Simulation summary

When MgBi (P-3m1) is calculated with a learned potential, on a structure that the potential relaxed and DFT didn't, the MLIP-relaxed volume (no DFT relaxation) is 28.53 A^3/atom, the energy of formation ΔE_f from a machine-learned interatomic potential at the geometry optimized with that potential rather than DFT is -0.217 eV atom⁻¹ and the MLIP energy above competing phases (MLIP-relaxed structure, no DFT relaxation) is 48 meV/atom. When the ThOsSi3 (213) surface (I4mm, #107) is calculated with r2SCAN, the surface formation energy is 1.68 J m-2. We ran r2SCAN on Th5Pb4 (P63/mcm) and found that its magnetization M is 0.00 μB/atom. We ran TASK on Li2MgCl4 (Imma, #74) and found that its calculated difference between the minimum direct gap and the fundamental gap with the TASK functional is 0.03 eV. When HO–Si–O–Si(O)–OH dimers at −1% strain is calculated with Quantum ESPRESSO (PBE, equivalent core), the shift in 2p binding energy of the Si atom on the left is 1.90 eV and the Si 2p chemical shift for the right-hand atom is 2.40 eV. When In2Hf4N3 (R-3m, #166) is calculated with r2SCAN, the volume per atom is 15.5 A^3/atom. When InGaS3 (Cmc2_1, #36) is calculated with r²SCAN+rVV10, the volume per atom is 22.3 A^3/atom. We ran RPBE on the (100) surface of Ag3Te2S (Cmcm) and found that its adsorption energy of atomic hydrogen at the GGA-RPBE level is -0.30 eV, its adsorption energy of atomic sulfur at the GGA-RPBE level is 0.60 eV and its hydrogen adsorption energy minus sulfur adsorption energy calculated with the RPBE functional is -0.90 eV. When the Mg2PdAg (110) surface (P4/mmm, #123) is calculated with r²SCAN+rVV10, the surface formation energy is 1.24 J m-2. When Sr2LaVO6 (Cmc21) is calculated with r2SCAN, the mass per unit volume is 4.67 g/cm^3, the E_compound − E_competing phases is 3 meV/atom and the atomization energy per atom is 6.17 eV atom⁻¹. When ThRhAs (P63/mmc) is calculated with r2SCAN, the magnetization M is 0.00 μB/atom. When the (001) surface of Ce2BiN2 (I4/mmm) is calculated with r²SCAN+rVV10, the surface formation energy is 1.07 J m-2.